Computed values

Compound & System & Method & Remark & Result \\
\hline
(2×2)-O/Ru(0001) (0.25 ML, hcp hollow) & I atom (bonded to C, and to Ru of the surface) of intact adsorbed EtI, coverage 0.99 per nm² & PBEsol ΔSCF on r²SCAN+rVV10 geometries & its lab check passed, but had no case like this & I 3d5/2 XPS peak position on a Fermi-referenced binding-energy scale calibrated with one measured line 620.24 eV \\
amorphous Al2O3 with 7.2 OH per nm² & I atom (in a molecule with no bond to the surface; accepting 2 H bonds from O) of intact adsorbed SiH2I2, coverage 0.90 per nm² & HSE06 ΔSCF on r²SCAN+rVV10 geometries & its lab check passed, but had no case like this; one small patch, and a learned potential made the glass; the surface is metastable, as it has a lower form; partly dissociated, with a bond stretched by over 18%; a bond of the surface opens & iodine 3d5/2 ionisation energy referred to the adsorbate-free surface's vacuum level after calibration against a single measured line 623.66 eV \\
bare Cu(111) & I atom (bonded to 3 Cu of the surface; one of 2 alike) of intact adsorbed SiH2I2, coverage 1.14 per nm² & RPBE ΔSCF on r²SCAN+rVV10 geometries & its lab check passed, but had no case like this; partly dissociated, with a bond stretched by over 18%; at best metastable, as a reacted form is lower & I 3d5/2 XPS peak position on a Fermi-referenced binding-energy scale calibrated with one measured line 619.73 eV \\
Si(100)-p(2×2) (clean, buckled dimers) & I atom (bonded to Hf, and to Si of the surface; one of 2 alike) of intact adsorbed HfI4, coverage 0.85 per nm² & r²SCAN ΔSCF on r²SCAN+rVV10 geometries & its lab check passed, but had no case like this & iodine 3d5/2 ionisation energy referred to the adsorbate-free surface's vacuum level after calibration against a single measured line 625.31 eV \\
bare Ir(111) slab & I atom (bonded to 3 Ir of the surface; one of 2 alike) of reacted SiH2I2 (split into SiH (on Ir), H (on Ir) and 2 × I (on Ir)), coverage 0.98 per nm² & r²SCAN ΔSCF on r²SCAN+rVV10 geometries & its lab check passed, but had no case like this; other products may be lower & I 3d5/2 XPS peak position on a Fermi-referenced binding-energy scale calibrated with one measured line 619.86 eV \\
hydroxylated (-111) surface of monoclinic HfO2 with 2.3 terminal and 2.3 bridging OH groups per nm² & I atom (in HHfI2O; bonded to Hf, and to Hf of the surface; accepting an H bond from O) of the adsorbed product of the step O-HfI3* + H2O → O-HfI2(OH)* + HI (earlier: HfI4 binds at O-H and loses I as HI), coverage 0.76 per nm² & HSE06 ΔSCF on r²SCAN+rVV10 geometries & its lab check passed, but had no case like this; the product may have lower forms & iodine 3d5/2 ionisation energy referred to the adsorbate-free surface's vacuum level after calibration against a single measured line 624.30 eV \\
CoSi2(111) without adsorbates, its outer trilayer consisting of one Co plane between two Si planes & I atom (bonded to H, and to Co of the surface) of intact adsorbed HI, coverage 0.91 per nm² & r²SCAN ΔSCF on r²SCAN+rVV10 geometries & its lab check passed, but had no case like this; at best metastable, as a reacted form is lower & I 3d5/2 XPS peak position on a Fermi-referenced binding-energy scale calibrated with one measured line 620.81 eV \\
pristine (010) facet of Pnma NiSi (smallest lattice constant b) & I atom (bonded to Si of the surface) of reacted SiH2I2 (split into SiH2 (on Ni and Si), I (on Ni) and I (on Si)), coverage 0.89 per nm² & r²SCAN ΔSCF on r²SCAN+rVV10 geometries & its lab check passed, but had no case like this; the thin slab distorts; the surface is metastable, as it has a lower form; other products may be lower & I 3d5/2 XPS peak position on a Fermi-referenced binding-energy scale calibrated with one measured line 619.23 eV \\
O-covered Mo(110) (0.50 ML, threefold sites, 2×1) & I atom (bonded to Hf, and to 3 Mo of the surface) of intact adsorbed HfI4, coverage 0.89 per nm² & r²SCAN ΔSCF on r²SCAN+rVV10 geometries & its lab check passed, but had no case like this & I 3d5/2 XPS peak position on a Fermi-referenced binding-energy scale calibrated with one measured line 619.79 eV \\
SiO2 (amorphous, dried, strained and exposed Si, free OH: 1.4/nm²) & I atom (bonded to Hf; one of 4 alike) of intact adsorbed HfI4, coverage 0.69 per nm² & r²SCAN ΔSCF on r²SCAN+rVV10 geometries & its lab check passed, but had no case like this; one small patch, and a learned potential made the glass; the surface is metastable, as it has a lower form; at best metastable, as a reacted form is lower & iodine 3d5/2 ionisation energy referred to the adsorbate-free surface's vacuum level after calibration against a single measured line 625.15 eV \\
bare monoclinic ZrO2(-111) & I atom (bonded to 2 Zr of the surface) of reacted SiH2I2 (split into H2ISi (on O and Zr) and I (on Zr)), coverage 0.75 per nm² & r²SCAN ΔSCF on r²SCAN+rVV10 geometries & its lab check passed, but had no case like this; other products may be lower & iodine 3d5/2 ionisation energy referred to the adsorbate-free surface's vacuum level after calibration against a single measured line 623.97 eV \\
bare, unpassivated (110) RuAl & I atom (bonded to H, and to 2 Ru of the surface) of intact adsorbed HI, coverage 1.00 per nm² & PBEsol ΔSCF on r²SCAN+rVV10 geometries & its lab check passed, but had no case like this; at best metastable, as a reacted form is lower & I 3d5/2 XPS peak position on a Fermi-referenced binding-energy scale calibrated with one measured line 620.96 eV \\